Calculated properties

According to transition-state theory on rev-vdW-DF2//r²SCAN+rVV10, the reaction BH2* → BH* + H* (decomposition of an adsorbed fragment; the group's H moves to a surface Ge atom that is two bonds from its site, and its B atom bonds to a surface Sn atom that is bonded to its site) at the two atoms of one dimer (Ge-BH2 and Sn-H) on otherwise clean germanium (001)-(2×1) surface (cell cross-section 2.56 nm² parallel to the surface) (remark: r2SCAN+rVV10 missed its lab check on barriers; the surface rearranged as it relaxed) has a log10 of the rate constant in s⁻¹ at 300 °C of -0.5, a log10 of the rate constant in s⁻¹ at 400 °C of 1.6 and a log10 of the rate constant in s⁻¹ at 500 °C of 3.1.